compound, space group, case, measured, method, calculated bandgap [eV]
potassium technetium oxide KTcO3, #11, "(001)-oriented surface, film 13.0 angstroms in thickness", -, BEEF-vdW, 0.98
aluminum sulfide Al2S3, #12, "(100)-oriented surface, film 14.9 angstroms in thickness", bulk Al2S3 (wurtzite): band gap = 4.1 eV (298 K), LAK, 2.47
Bi2Sb4Se4Te5, Cm, "sheet, 2 layers", -, HSE06+D3(BJ), 0.51
Pd7Cu5, C2/m, "(100) surface, 10.8 Å film", -, r2SCAN+SOC, 0.00
WMo2Cr, P4mm, "(110) surface, 4.3 Å film", -, PBEsol, 0.00
MgZn2-type BaMg2(10-10), -, film 5.7 angstroms in thickness, -, LDA, 0.00
HfZrW2C4, C2/m, -, -, HSE06, 0.00
rhombohedral BaCeO3, R-3c, "(11-20) surface, 12.5 Å film", "bulk BaCeO3 (perovskite, Pnma): band gap = 3.2 eV", r2SCAN, 2.29
Al2AsB2N3(010), #8, film 5.3 angstroms in thickness, -, HSE12s+SOC, 2.17
zirconium oxide Zr3O, -, "(11-20) slab, around 11 angstroms thick, outermost zirconium swapped out for tin", -, PBEsol, 0.00
NbNi3 intermetallic, -, "(001) slab, around 14 angstroms thick, outermost niobium swapped out for antimony", -, r2SCAN, 0.00
Sc3Te2S2, C2/m, "(110) surface, 10.7 Å film", -, r2SCAN, 0.00